Calculated properties

Hf3Zr3CoSb2 [P-62m], Sc substituting for Hf, 11.1% Sc; hybrid DFT (HSE06); mean density of states in a window of roughly ±0.4 eV centred on E_F: 0.555 states/eV per atom